Relaxed structures from a DFT study of these cases:
- tetrakis(dimethylamido)hafnium adsorbed on a full inhibitor layer of dichlorodimethylsilane (bound by SiMe2Cl2 + H* → SiC2H6Cl* + HCl; 3.3 per nm²) on amorphous HfO2 with 6.7 OH per nm²
- the reaction Hf(NMe2)4 → HfC8H24N4(H)* (in which the surface's O-H bond parts, with what it took from the surface in brackets; Hf(NMe2)4 = tetrakis(dimethylamido)hafnium) at a full inhibitor layer of dichlorodimethylsilane (bound by SiMe2Cl2 + H* → SiC2H6Cl* + HCl; 3.3 per nm²) on amorphous HfO2 with 6.7 OH per nm²
- the reaction O-[C2H6ClSi]* + Hf(NMe2)4 → O-Hf(NMe2)3* + [C2H6ClSi]NMe2 (Hf(NMe2)4 = tetrakis(dimethylamido)hafnium) at a full inhibitor layer of dichlorodimethylsilane (bound by SiMe2Cl2 + H* → SiC2H6Cl* + HCl; 3.3 per nm²) on amorphous HfO2 with 6.7 OH per nm²
- the reaction O-H* + Hf(NMe2)4 → O-Hf(NMe2)3* + HNMe2 (Hf(NMe2)4 = tetrakis(dimethylamido)hafnium) at a full inhibitor layer of dichlorodimethylsilane (bound by SiMe2Cl2 + H* → SiC2H6Cl* + HCl; 3.3 per nm²) on amorphous HfO2 with 6.7 OH per nm²
- tetrakis(dimethylamido)hafnium adsorbed on a full inhibitor layer of dichlorodimethylsilane (bound by SiMe2Cl2 + H* → SiC2H6Cl* + HCl; 3.3 per nm²), less one molecule per cell, on amorphous HfO2 with 6.7 OH per nm²
- the reaction O-H* + Hf(NMe2)4 → O-Hf(NMe2)3* + HNMe2 (Hf(NMe2)4 = tetrakis(dimethylamido)hafnium) at a full inhibitor layer of dichlorodimethylsilane (bound by SiMe2Cl2 + H* → SiC2H6Cl* + HCl; 3.3 per nm²), less one molecule per cell, on amorphous HfO2 with 6.7 OH per nm²
- the reaction Hf(NMe2)4 → HfC8H24N4(H)* (in which the surface's O-H bond parts, with what it took from the surface in brackets; Hf(NMe2)4 = tetrakis(dimethylamido)hafnium) at a full inhibitor layer of dichlorodimethylsilane (bound by SiMe2Cl2 + H* → SiC2H6Cl* + HCl; 3.3 per nm²), less one molecule per cell, on amorphous HfO2 with 6.7 OH per nm²
- the reaction O-[C2H6ClSi]* + Hf(NMe2)4 → O-Hf(NMe2)3* + [C2H6ClSi]NMe2 (Hf(NMe2)4 = tetrakis(dimethylamido)hafnium) at a full inhibitor layer of dichlorodimethylsilane (bound by SiMe2Cl2 + H* → SiC2H6Cl* + HCl; 3.3 per nm²), less one molecule per cell, on amorphous HfO2 with 6.7 OH per nm²

They can include metastable forms and reference structures, such as a clean host or a free molecule. Learned potentials proposed many of the starting structures, and made any amorphous part.

A slab (C6Cl3H29Hf28O63Si3), relaxed in r2SCAN+rVV10 with the first 49 atoms held:
132
Lattice="11.0452 0 0 -0.3012 10.8186 0 0 0 27.5" pbc="T T F"
H 3.936 6.808 6
O 4.147 7.473 6.655
H 0.503 1.544 7.021
H 2.618 3.776 7.005
O 1.034 0.885 7.479
O 1.971 3.436 7.627
H 6.892 8.544 7.691
O 1.544 9.102 7.869
O 9.528 8.735 8.066
Hf 3.057 7.979 8.209
H 4.377 10.627 8.22
O 2.018 6.307 8.3
O 4.565 9.685 8.312
O 6.901 8.257 8.61
Hf -0.088 9.996 8.559
O 10.165 4.413 8.75
Hf 2.333 1.742 8.914
O 4.261 1.958 8.916
Hf 1.026 4.792 8.981
H 6.879 6.044 8.958
O 9.872 0.572 9.287
O 6.962 5.309 9.578
O 7.571 2.533 9.751
Hf 8.725 8.243 9.782
O 1.72 0.124 9.932
Hf 5.617 9.168 10.042
O 1.548 3.061 10.13
Hf 8.717 4.309 10.109
O 3.958 7.954 10.117
Hf 5.618 2.347 10.356
O 9.403 6.454 10.389
O 10.53 9.066 10.431
O 5.564 0.263 10.567
Hf 8.797 1.012 10.78
O 7.66 9.826 10.836
O 0.983 5.385 10.872
O 5.046 4.194 10.951
O 6.887 7.56 10.973
O 9.74 2.813 11.215
Hf 6.206 5.764 11.69
O 1.466 8.172 11.661
Hf 0.733 10.249 11.7
Hf -0.152 6.857 11.828
Hf 0.517 3.438 11.92
O 7.726 4.499 11.956
O 4.279 2.079 12.061
O 6.846 1.814 12.203
Hf 3.387 7.977 12.179
O 5.192 9.052 12.168
O 9.958 0.188 12.266
O 0.988 1.49 12.342
O 4.174 6.124 12.351
Hf 5.186 0.308 12.645
O 10.274 5.04 12.58
O 2.781 10.196 12.567
Hf 4.032 3.957 12.814
O 9.401 8.113 12.822
Hf 7.376 8.664 12.764
O 2.062 4.012 13.157
O 6.774 6.863 13.467
O 6.736 10.452 13.485
Hf 7.462 3.162 13.583
O 5.793 4.329 13.619
O 0.433 9.91 13.726
O 0.415 6.854 13.892
Hf 10.77 1.071 13.99
O -0.064 3.158 14.191
O 3.002 8.101 14.243
O 8.84 1.764 14.325
Hf 10.252 5.146 14.562
O 4.206 10.798 14.554
Hf 2.248 10.081 14.739
O 3.843 2.786 14.81
O 8.287 4.731 14.836
Hf 10.155 8.621 14.758
O 6.463 1.852 14.897
H 5.659 5.095 14.932
O 7.872 8.72 14.94
O 1.557 1.23 15.037
Hf 1.855 3.341 15.113
Hf 7.862 0.177 15.158
O 3.196 5.207 15.154
Hf 7.519 6.649 15.416
Hf 1.906 6.808 15.364
O 9.573 10.523 15.369
O 9.552 6.834 15.582
O 0.749 5.031 15.822
O 5.777 5.537 15.845
Hf 4.81 1.461 15.903
O 0.974 8.635 15.851
O 3.318 0.041 16.679
O 6.533 0.18 16.816
Hf 4.185 4.885 16.948
O 2.538 3.458 17.185
O 2.916 6.63 17.207
H 2.585 0.286 17.254
O 5.134 2.981 17.32
O 7.445 7.021 17.403
H 8.876 4.231 17.672
Cl 0.063 1.979 17.855
H 8.511 9.343 17.911
H 10.578 6.938 18.03
H 2.939 7.163 18.005
H 5.637 2.884 18.137
H 5.39 8.211 18.1
H 4.139 9.463 18.322
Si 6.37 10.421 18.35
Si 1.727 3.044 18.546
H 7.336 4.155 18.534
H 9.038 0.156 18.577
C 8.348 4.561 18.572
H 0.571 5.161 18.734
O 4.784 5.351 18.735
Si 8.266 6.412 18.65
C 5.114 9.107 18.663
C 8.147 10.058 18.651
C 9.952 7.152 18.9
H 9.935 8.23 19.038
H 3.122 1.05 19.167
H 8.857 4.132 19.437
C 1.131 4.541 19.429
H 5.171 5.956 19.371
H 8.299 9.633 19.643
Cl 6.231 1.176 19.673
C 2.702 1.931 19.653
H 5.068 8.85 19.721
H 1.983 5.118 19.799
H 10.418 6.71 19.782
H 3.538 2.497 20.071
H 0.49 4.287 20.276
Cl 7.206 6.865 20.42
H 2.076 1.596 20.483

A slab (C14Cl3H53Hf29N4O63Si3), relaxed in r2SCAN+rVV10 with the first 49 atoms held:
169
Lattice="11.0452 0 0 -0.3012 10.8186 0 0 0 32.5" pbc="T T F"
H 3.936 6.808 6
O 4.147 7.473 6.655
H 0.503 1.544 7.021
H 2.618 3.776 7.005
O 1.034 0.885 7.479
O 1.971 3.436 7.627
H 6.892 8.544 7.691
O 1.544 9.102 7.869
O 9.528 8.735 8.066
Hf 3.057 7.979 8.209
H 4.377 10.627 8.22
O 2.018 6.307 8.3
O 4.565 9.685 8.312
O 6.901 8.257 8.61
Hf -0.088 9.996 8.559
O 10.165 4.413 8.75
Hf 2.333 1.742 8.914
O 4.261 1.958 8.916
Hf 1.026 4.792 8.981
H 6.879 6.044 8.958
O 9.872 0.572 9.287
O 6.962 5.309 9.578
O 7.571 2.533 9.751
Hf 8.725 8.243 9.782
O 1.72 0.124 9.932
Hf 5.617 9.168 10.042
O 1.548 3.061 10.13
Hf 8.717 4.309 10.109
O 3.958 7.954 10.117
Hf 5.618 2.347 10.356
O 9.403 6.454 10.389
O 10.53 9.066 10.431
O 5.564 0.263 10.567
Hf 8.797 1.012 10.78
O 7.66 9.826 10.836
O 0.983 5.385 10.872
O 5.046 4.194 10.951
O 6.887 7.56 10.973
O 9.74 2.813 11.216
Hf 6.206 5.764 11.69
O 1.466 8.172 11.661
Hf 0.733 10.249 11.7
Hf -0.152 6.857 11.828
Hf 0.517 3.438 11.92
O 7.726 4.499 11.956
O 4.279 2.079 12.061
O 6.846 1.814 12.203
Hf 3.387 7.977 12.179
O 5.192 9.052 12.168
O 9.982 0.195 12.252
O 1.014 1.507 12.349
O 4.165 6.125 12.36
Hf 5.172 0.302 12.642
O 10.27 5.042 12.575
O 2.784 10.184 12.574
Hf 4.042 3.934 12.798
O 9.399 8.117 12.813
Hf 7.367 8.672 12.774
O 2.059 4.122 13.202
O 6.765 6.87 13.47
O 6.715 10.467 13.498
Hf 7.438 3.188 13.589
O 5.77 4.352 13.612
O 0.436 9.918 13.728
O 0.423 6.846 13.901
Hf 10.768 1.075 13.989
O -0.052 3.161 14.158
O 8.835 1.779 14.306
O 3.003 8.061 14.254
O 4.486 0.004 14.556
Hf 10.243 5.151 14.562
O 3.785 2.745 14.67
Hf 10.143 8.619 14.744
O 8.275 4.74 14.831
Hf 2.234 10.082 14.761
O 6.456 1.945 14.944
O 7.868 8.727 14.923
O 1.539 1.235 15.054
Hf 1.858 3.36 15.069
Hf 7.859 0.207 15.157
H 5.501 5.183 15.177
O 9.565 10.527 15.348
Hf 7.496 6.641 15.418
Hf 1.914 6.805 15.403
O 3.129 5.075 15.584
O 9.542 6.835 15.553
O 0.717 4.995 15.847
O 0.972 8.626 15.841
Hf 4.772 1.504 15.872
O 5.768 5.619 16.022
O 3.302 0.064 16.678
O 6.487 0.24 16.751
O 2.957 6.975 17.227
H 2.593 0.35 17.269
O 4.38 2.995 17.328
Hf 4.123 5.183 17.414
O 7.6 7.128 17.408
H 9.574 4.469 17.606
H 5.276 8.384 17.625
H 8.454 9.387 17.707
Cl 0.395 2.032 17.828
H 0.03 6.736 17.795
H 2.887 7.675 17.883
H 7.843 4.344 17.993
H 10.471 8.374 18.073
H 9.05 0.227 18.268
H 4.23 2.749 18.252
C 8.801 4.752 18.327
Si 6.363 10.436 18.267
C 10.423 7.343 18.426
H 4.168 9.509 18.419
H 6.181 6.497 18.5
Si 8.717 6.604 18.469
C 5.167 9.069 18.468
C 8.172 10.136 18.451
O 5.432 5.941 18.763
O 3.299 4.678 19.104
H 9.057 4.289 19.275
H 0.569 4.736 19.268
H 2.987 0.876 19.435
H 10.82 7.321 19.443
H 5.263 8.501 19.392
H 8.442 9.735 19.427
Cl 6.083 1.131 19.58
H 2.008 7.036 19.735
H 2.482 8.758 19.692
H 8.766 2.264 19.862
Si 0.193 2.396 19.965
H 2.956 2.563 20.026
H 6.811 3.857 20.089
C 0.489 4.199 20.212
H 0.662 10.16 20.234
C 2.744 1.524 20.296
C 2.398 7.863 20.34
Cl 8.014 7.162 20.364
H 9.426 0.771 20.513
C 9.55 1.851 20.495
N 1.357 1.387 20.699
Hf 4.194 5.555 20.702
H 1.423 4.349 20.763
H 10.716 4.624 20.8
N 3.648 7.503 20.955
C 1.034 0.026 21.093
H 3.412 1.235 21.112
H 1.617 8.104 21.08
C 6.937 4.062 21.154
H 7.938 4.502 21.292
H 4.274 9.486 21.342
H 9.383 2.228 21.509
N 5.901 4.932 21.633
H -0.206 10.806 21.644
H 6.936 3.095 21.686
H 1.521 10.467 21.75
C 4.133 8.52 21.855
N 3.027 4.856 22.279
H 5.098 8.23 22.279
H 4.155 3.094 22.487
H 1.738 6.501 22.514
H 3.434 8.697 22.689
H 2.422 2.893 22.823
C 3.278 3.581 22.921
H 1.041 4.956 23.024
C 6.113 5.267 23.026
C 1.972 5.547 22.985
H 7.046 5.836 23.16
H 5.287 5.87 23.413
H 6.186 4.366 23.656
H 3.467 3.708 23.999
H 2.254 5.748 24.032

A slab (C10Cl2H41Hf29N3O63Si2), relaxed in r2SCAN+rVV10 with the first 49 atoms held:
150
Lattice="11.0452 0 0 -0.3012 10.8186 0 0 0 32.5" pbc="T T F"
H 3.936 6.808 6
O 4.147 7.473 6.655
H 0.503 1.544 7.021
H 2.618 3.776 7.005
O 1.034 0.885 7.479
O 1.971 3.436 7.627
H 6.892 8.544 7.691
O 1.544 9.102 7.869
O 9.528 8.735 8.066
Hf 3.057 7.979 8.209
H 4.377 10.627 8.22
O 2.018 6.307 8.3
O 4.565 9.685 8.312
O 6.901 8.257 8.61
Hf -0.088 9.996 8.559
O 10.165 4.413 8.75
Hf 2.333 1.742 8.914
O 4.261 1.958 8.916
Hf 1.026 4.792 8.981
H 6.879 6.044 8.958
O 9.872 0.572 9.287
O 6.962 5.309 9.578
O 7.571 2.533 9.751
Hf 8.725 8.243 9.782
O 1.72 0.124 9.932
Hf 5.617 9.168 10.042
O 1.548 3.061 10.13
Hf 8.717 4.309 10.109
O 3.958 7.954 10.117
Hf 5.618 2.347 10.356
O 9.403 6.454 10.389
O 10.53 9.066 10.431
O 5.564 0.263 10.567
Hf 8.797 1.012 10.78
O 7.66 9.826 10.836
O 0.983 5.385 10.872
O 5.046 4.194 10.951
O 6.887 7.56 10.973
O 9.74 2.813 11.216
Hf 6.206 5.764 11.69
O 1.466 8.172 11.661
Hf 0.733 10.249 11.7
Hf -0.152 6.857 11.828
Hf 0.517 3.438 11.92
O 7.726 4.499 11.956
O 4.279 2.079 12.061
O 6.846 1.814 12.203
Hf 3.387 7.977 12.179
O 5.192 9.052 12.168
O 9.957 0.175 12.265
O 0.977 1.486 12.341
O 4.166 6.117 12.341
Hf 5.171 0.303 12.64
O 10.294 5.037 12.592
O 2.788 10.204 12.56
Hf 4.023 3.976 12.809
O 9.395 8.106 12.824
Hf 7.371 8.663 12.766
O 2.065 3.918 13.156
O 6.754 6.863 13.463
O 6.72 10.444 13.495
Hf 7.481 3.146 13.577
O 5.8 4.304 13.596
O 0.444 9.91 13.73
O 0.415 6.876 13.89
Hf 10.78 1.068 13.984
O 3.01 8.127 14.229
O 8.853 1.747 14.29
O -0.073 3.158 14.256
O 4.488 0.044 14.552
Hf 10.268 5.156 14.575
O 8.297 4.737 14.8
Hf 10.156 8.612 14.759
Hf 2.252 10.106 14.755
H 5.724 5.004 14.867
O 7.879 8.709 14.944
O 1.582 1.226 15.033
O 6.511 1.859 14.955
O 3.911 2.869 14.991
O 3.17 5.21 15.013
Hf 7.885 0.163 15.153
Hf 1.851 3.342 15.174
Hf 7.514 6.618 15.404
Hf 1.925 6.839 15.358
O 9.593 10.52 15.375
O 9.548 6.835 15.6
O 0.767 5.089 15.831
O 5.808 5.441 15.799
O 0.986 8.64 15.864
Hf 4.872 1.434 15.974
O 3.373 0.018 16.708
O 6.581 0.081 16.81
Hf 4.136 4.731 16.752
O 3.192 6.674 17.038
H 0.692 1.708 17.12
O 2.468 3.536 17.164
H 7.545 3.8 17.32
H 2.724 0.208 17.395
O 5.208 2.942 17.386
O 7.383 6.833 17.411
H 9.286 4.052 17.592
H 10.049 1.738 17.671
H 3.197 7.072 17.912
H 8.464 8.889 17.908
C 0.052 1.598 17.996
C 8.289 4.149 18.037
H 5.331 8.142 18.033
H 0.137 0.54 18.308
H 5.378 2.839 18.329
Si 6.471 10.261 18.317
H 10.261 6.886 18.415
H 8.904 10.557 18.36
H 4.18 9.421 18.5
Si 8.041 5.913 18.563
C 8.219 9.731 18.556
C 5.172 9.004 18.685
O 3.956 4.883 18.82
H 8.265 3.492 18.907
N 0.421 2.507 19.045
H 1.628 6.76 19.133
Hf 2.121 3.67 19.24
C 9.622 6.578 19.249
H 4.593 5.256 19.442
H 8.369 9.416 19.591
Cl 6.5 1.032 19.654
H 5.243 8.665 19.72
H 2.121 0.584 19.843
H 10.15 5.79 19.795
H 9.488 7.432 19.911
H 9.575 2.297 19.981
C 10.647 2.262 20.218
Cl 6.686 5.882 20.199
C 1.727 6.59 20.209
N 3.092 2.344 20.439
H 3.771 0.339 20.459
N 1.593 5.186 20.526
H 2.697 7.003 20.54
C 2.849 0.924 20.583
H 10.842 1.266 20.649
H 0.94 7.191 20.685
H 10.834 3.006 20.995
H 4.98 2.355 21.418
H 4.141 3.912 21.382
C 3.994 2.832 21.468
H 2.446 0.682 21.579
C 1.394 4.999 21.949
H 1.402 3.939 22.211
H 0.435 5.422 22.287
H 3.59 2.637 22.474
H 2.188 5.487 22.537
